Simulation summary

Calculations on ordered In0.625Al0.375N in P3m1, #156 with GGA-PBE yield a CBM effective mass of 0.08 m_e.